Computed values

## V3GeC (space group Cmcm), (001) surface, ending in V over C and, on the other side, ending in VGe over V
DFT (r2SCAN) results
surface energy averaged over both terminations: 2.48 J m-2
average of the principal surface stresses (mean of both faces, tension positive): 3.7 N/m

## (110) tetragonal InNi2Zr2 surface (space group P4/mbm), a half layer of In termination above Zr
DFT (r2SCAN) results
surface energy averaged over both terminations: 1.89 J m-2
average of the principal surface stresses (mean of both faces, tension positive): 1.6 N/m

## (111) Heusler AlNbCo2 surface (space group Fm-3m), Co termination above Al and, on the other side, Nb termination above Co
DFT (r2SCAN) results
surface energy averaged over both terminations: 2.99 J m-2
average of the principal surface stresses (mean of both faces, tension positive): 3.4 N/m

## (110) monoclinic V5MnO12 surface (space group C2), O termination above V and, on the other side, O termination above MnO
DFT (r2SCAN) results
surface energy averaged over both terminations: 0.54 J m-2
average of the principal surface stresses (mean of both faces, tension positive): 1.2 N/m

## (010) monoclinic La6Sb5Te surface (space group C2/m), La2SbTe termination above La2Sb2 and, on the other side, La2Sb2 termination above La2Sb2
r2SCAN+rVV10 results
surface energy averaged over both terminations: 1.11 J m-2
average of the principal surface stresses (mean of both faces, tension positive): 0.8 N/m

## (111) orthorhombic Ba5P9 surface (space group Fdd2), Ba termination above P, P, P and Ba and, on the other side, Ba termination above BaP
r2SCAN+rVV10 results
surface energy averaged over both terminations: 0.77 J m-2
average of the principal surface stresses (mean of both faces, tension positive): 0.3 N/m

## (100) B2 ZnMn surface (space group Pm-3m), Mn termination above Zn and, on the other side, Zn termination above Mn
DFT (r2SCAN) results
surface energy averaged over both terminations: 1.66 J m-2
average of the principal surface stresses (mean of both faces, tension positive): 2.1 N/m

## (001) tetragonal Al8CoSc2 surface (space group P4/mmm), ScAl termination above 2 Al and Co and, on the other side, 2 Al termination above ScAl, 2 Al and Co
DFT (r2SCAN) results
surface energy averaged over both terminations: 1.43 J m-2
average of the principal surface stresses (mean of both faces, tension positive): 1.8 N/m

## (110) tetragonal Zn2CdMgSe4 surface (space group I-42m), Zn2Se2 termination above MgCdSe2 and, on the other side, MgCdSe2 termination above Zn2Se2
r2SCAN+rVV10 results
surface energy averaged over both terminations: 0.54 J m-2
average of the principal surface stresses (mean of both faces, tension positive): 0.4 N/m

## ZrTa3C4 (space group I4/mmm), (001) surface, ending in Ta2C2 over ZrTaC2 and, on the other side, ending in ZrTaC2 over Ta2C2
DFT (r2SCAN) results
surface energy averaged over both terminations: 1.68 J m-2
average of the principal surface stresses (mean of both faces, tension positive): 4.0 N/m

## antiperovskite Mn3IrN (space group Pm-3m), (100) surface, ending in MnIr over Mn2N and, on the other side, ending in Mn2N over MnIr
DFT (r2SCAN) results
surface energy averaged over both terminations: 1.72 J m-2
average of the principal surface stresses (mean of both faces, tension positive): 1.8 N/m

## (001) orthorhombic TiLaAsO2 surface (space group Cmcm), a half layer of O termination above Ti and, on the other side, a half layer of O termination above LaAs
DFT (r2SCAN) results
surface energy averaged over both terminations: 1.21 J m-2
average of the principal surface stresses (mean of both faces, tension positive): 0.7 N/m

## (0001) trigonal AlCoFe surface (space group P3m1), Al termination above Co and, on the other side, Co termination above Al
DFT (r2SCAN) results
surface energy averaged over both terminations: 2.43 J m-2
average of the principal surface stresses (mean of both faces, tension positive): 0.1 N/m

## NdPd2O4 (space group I41/a), (101) surface, ending in O over NdO and, on the other side, ending in O over O and 3 Pd
DFT (r2SCAN) results
surface energy averaged over both terminations: 1.46 J m-2
average of the principal surface stresses (mean of both faces, tension positive): 0.3 N/m

## (100) tetragonal Al3CuNi2 surface (space group P4/mmm), Ni2Cu termination above 3 Al and, on the other side, 3 Al termination above Ni2Cu
DFT (r2SCAN) results
surface energy averaged over both terminations: 2.31 J m-2
average of the principal surface stresses (mean of both faces, tension positive): 2.1 N/m

## CaAu5 (space group F-43m), (100) surface, ending in Au over 2 Au and, on the other side, ending in 2 Au over Ca
DFT (r2SCAN) results
surface energy averaged over both terminations: 0.89 J m-2
average of the principal surface stresses (mean of both faces, tension positive): 1.4 N/m